1. (101)-oriented alpha-cristobalite SiO2 with 4.9 Q3 Si-OH surface sites per nm², band of the bend of OH bonded to Hf and Si (one mode per cell) at the reacting site before the step O-Hf(NEtMe)(OH)2* + H2O → O-Hf(OH)3* + HNEtMe (earlier: Hf(NEtMe)4 binds at O-H and loses NEtMe as HNEtMe, then H2O replaces the grafted group's NEtMe with OH, releasing HNEtMe (twice)), 1.6 nm² surface cell: r2SCAN+rVV10 (remark: such values missed their lab check in r2SCAN+rVV10) harmonic wavenumber 983 cm-1, harmonic wavenumber with D in place of H 773 cm-1
2. TiC (No. 225), vacancy-mediated migration of K, Ti-site species + V_Ti pair, chemical-potential range cut off by elemental precipitation or spontaneous vacancies, stability against other compounds not imposed: DFT-r2SCAN (remark: this method missed its lab check; an upper bound; a lower path may be missing; diffusion in real samples may be far faster) activation energy of diffusion with equilibrium vacancies (Ti-rich) 5.46 eV, activation energy of diffusion with equilibrium vacancies (C-rich) 4.66 eV
3. vacancy-compensated Gd-doped HfO2 (monoclinic, P21/c) with 6.25% Gd on cation sites and 1.56% vacancies on O sites, on a (001) polar-phase template at +2% epitaxial strain, in its own energetically favored orientation, one Hf30Gd2O63 quasirandom configuration: r2SCAN+rVV10 (remark: not checked against measurements) energy relative to the polar Pca21 film -62.1 meV per formula unit
4. gaseous GeCl3(Me-amd), name: trichloro(N,N'-dimethylacetamidinato)germane: G0W0@ωB97X-D3(BJ)//ωB97X-D3(BJ) (remark: not checked against measurements) binding energy of occupied level 26 (counted from the highest, with levels of like energy grouped) 27.6 eV, binding energy of occupied level 27 (counted from the highest, with levels of like energy grouped) 30.6 eV